Within r2SCAN meta-GGA, a Cd_{Al} center in Ni₂Al₃ in P-3m1 (lowest-energy inequivalent site) is found to have a Cd Bader charge of -0.20 e, a Cd site moment, m(Cd) of 0 Bohr magnetons, a relaxation volume ΔV_rel of 6.0 Å³, a shortest Cd-Ni interatomic distance of 2.52 Å and a shortest Cd-Al interatomic distance of 2.73 Å.